Within r2SCAN meta-GGA, In6TiZr5 (#71) is found to have an average Zr Bader charge of 0.87 e, an average Ti Bader charge of 0.84 e and an average In Bader charge of -0.87 e.